Simulation summary

Formula  Symmetry  Case  Theory  Remark  Result
SiO2  P6222  +2.4% biaxial strain in the (0001) plane  LDA  doubtful  hole mass (harmonic mean over directions) 2.442 m_e
C2SiTi  P63mc  under uniaxial strain of -4.5% in the [1-100] direction, other dimensions fixed  SevenNet-l3i5 (machine-learned potential)  without LO-TO splitting  highest zone-center phonon 792 cm⁻¹